Calculations on InAlP2, P-4m2 phase, with 1.56% of P replaced by Ge (3.4 × 10^20 cm^-3) (ordered-alloy model without spin-orbit coupling, periodic arrangement of neutral dopant atoms, undoped bulk r2SCAN cell dimensions) with DFT (r2SCAN) (remark: not checked against measurements) yield a shift on doping of the fourth-lowest level into which the valence band edge splits (minority spin) of 0.570 eV and a spectral weight of the fourth-lowest level into which the valence band edge splits (minority spin) of 12 %.
Calculations on heavily doped InGaZnO4 (R3m) in which 3.1×10²¹ antimony atoms per cm³ replace 25% of the zinc atoms (crystal with Ga and Zn in different layers, neutral dopants repeated periodically, lattice constants of the undoped crystal (r2SCAN), site symmetry 1, SOC excluded) with DFT (r2SCAN) (remark: not checked against measurements; the host is distorted throughout the cell; another form is close in energy, and other methods may prefer it; the valence band edge is ill-defined) yield a shift on doping of the fourth-lowest level into which the valence band edge splits of 0.389 eV and a spectral weight of the fourth-lowest level into which the valence band edge splits of 8 %.